Simulation summary

* MgLa2Zn3Al4 [P-4m2], neutral Zn interstitial, 30-atom cell, from the pure elements: LDA (remark: doubtful: it includes the strain energy of another functional's geometry) formation energy 1.1 eV
* Ag3Al4 [#146], neutral antisite Al on the Ag sublattice, Al-rich limit, 28-atom supercell: HSE06 (remark: doubtful: it includes the strain energy of another functional's geometry) formation energy 0.1 eV
* Ba2Br2CN2 [#12], neutral Ba vacancy, 28-atom host supercell, chemical potentials taken from the elemental phases: r2SCAN formation energy 8.3 eV
* SrMg2In9 [P4/mmm], neutral In-on-Mg antisite, 24-atom cell, from the pure elements: SevenNet-l3i5 (machine-learned potential) formation energy 0.2 eV
* Ge12SiSn3 [#156], neutral F at an interstitial site, 48-atom host supercell, chemical potentials taken from the elemental phases: r2SCAN formation energy -2.6 eV
* GeLi2PbS3Se [#8], neutral antisite Se on the Pb sublattice, 32-atom host supercell, chemical potentials taken from the elemental phases: LDA (remark: doubtful: it includes the strain energy of another functional's geometry) formation energy 2.2 eV
* LiZrCoGe [F-43m], neutral Co-on-Li antisite, 32-atom cell, from the pure elements: MACE-MPA-0+D3(BJ) (machine-learned potential) formation energy 1.1 eV
* Al2CaSi2 [#194], neutral Si vacancy, 30-atom host supercell, chemical potentials taken from the elemental phases: r2SCAN+rVV10 formation energy 1.9 eV
* orthorhombic GeMnNi, neutral Ni vacancy, 24-atom host supercell, chemical potentials taken from the elemental phases: r2SCAN formation energy 1.1 eV
* Hf3Zr2S6Se4 [P3m1], neutral Zr vacancy (next to 6 S), 45-atom cell, from the pure elements: MACE-MPA-0+D3(BJ) (machine-learned potential) formation energy 6.6 eV
* MgO4SnZn [#74], neutral antisite Zn on the Mg sublattice, 28-atom host supercell, chemical potentials taken from the elemental phases: SevenNet-0 (machine-learned potential) formation energy 2.5 eV
* CuRhTi [#107], neutral O at an interstitial site, 27-atom host supercell, chemical potentials taken from the elemental phases: r2SCAN formation energy -1.5 eV
* Al10CuIrW4 [#123], neutral antisite Cu on the W sublattice (site 2 of 3), 32-atom host supercell, chemical potentials taken from the elemental phases: MS-PBEl (remark: doubtful: it includes the strain energy of another functional's geometry) formation energy -0.4 eV
* InLa2NSr [#123], neutral N vacancy, 30-atom host supercell, chemical potentials taken from the elemental phases: optB88-vdW (remark: doubtful: it includes the strain energy of another functional's geometry) formation energy 4.1 eV
* Al6Ni5Pt [#47], neutral Al vacancy (next to 6 Al and 8 Ni), 24-atom host supercell, chemical potentials taken from the elemental phases: HSE06 (remark: doubtful: it includes the strain energy of another functional's geometry) formation energy 3.0 eV
* CuIn4 [#12], neutral Cu vacancy, In-rich limit, 30-atom supercell: PBEsol formation energy 0.4 eV